Simulation summary

We ran DFT-LDA on CoPS (Pmn2$_1$) (remark: doubtful: it includes the strain energy of another functional's geometry) and found that its formation energy is -0.79 eV/atom.